Simulation summary

1. AuLiH₂ (R3̄m): QSGW calculated VBM–CBM gap 1.45 eV
2. ordered Ba₀.₂₅Sr₀.₇₅ZrO₃ (Amm2): hybrid DFT (HSE06) calculated VBM–CBM gap 4.96 eV
3. Ga4Al4Te3SeS4 (P3m1), -4.5% uniaxial strain along [11-20], other dimensions held: HSE06+D3 calculated VBM–CBM gap 1.01 eV
4. Pt2AgAuGa4 (Pm), +1% biaxial strain in the (010) plane: optB88-vdW calculated VBM–CBM gap 0.00 eV
5. NiAs-type zirconium monotelluride: DFT (PBEsol) calculated VBM–CBM gap 0.00 eV
6. BaCaMn8As4 (P2/m): HSE12 calculated VBM–CBM gap 0.00 eV
7. InAlAgLiS₄ (I4̄): hybrid DFT (HSE06) calculated VBM–CBM gap 3.01 eV
8. C14H10As4 (P-1): revPBE0 calculated VBM–CBM gap 2.35 eV
9. C₄H₁₂F₄O₂Se₂Sn₂ (P1̄), P = 8 GPa: HLE16 calculated VBM–CBM gap 3.82 eV
10. ZnAl₂O₄ (zinc aluminate) (P4̄2m), fixed CdAl₂O₄ cell: PBEsol+SOC calculated VBM–CBM gap 2.29 eV
11. ordered Cs₀.₅K₀.₅CuC₂ (P4/mmm), ε_biax = +0.5% in the (001) plane: optB88-vdW calculated VBM–CBM gap 2.01 eV
12. C₂H₄N₂NiSe₄ (P2₁/c), fixed C₂H₄N₂NiS₄ cell: rVV10 calculated VBM–CBM gap 0.99 eV
13. Cu2CdSnS2Se2 (C2): rMS-RPBEl (remark: doubtful: the gap is so narrow that the bands may be crossed or inverted) calculated VBM–CBM gap 0.05 eV
14. Al₂LuYO₆ (P3̄m1): SCAN calculated VBM–CBM gap 4.21 eV
15. HgCN₂ (mercury(II) cyanamide) (P2₁/c), P = 4 GPa: hybrid DFT (HSE06) calculated VBM–CBM gap 2.98 eV
16. C₁₂Br₈N₄S₂ (C2/m), fixed C₁₂Cl₈N₄S₂ cell: DFT (LDA) calculated VBM–CBM gap 0.00 eV